Calculated properties

anatase HfO2 (I41/amd) was studied in PBEsol (remark: doubtful: it includes the strain energy of another functional's geometry), where its energy relative to the Pca21 phase equals 25.91 meV per atom.